DFT results

Ni4Ga3Si [R3] / r2SCAN / shear modulus 81 GPa / Young's modulus 211 GPa